Calculated properties

| Compound | Case | Method | Remark | Negative of the energy of occupied level 4 relative to vacuum, counted from the highest, degenerate levels grouped [eV] | Negative of the energy of occupied level 5 relative to vacuum, counted from the highest, degenerate levels grouped [eV] |
|---|---|---|---|---|---|
| gaseous FCN | name: cyanogen fluoride | G0W0@ωB97X-D3(BJ)//ωB97X-D3(BJ) | not checked against measurements | 23.2 | 29.6 |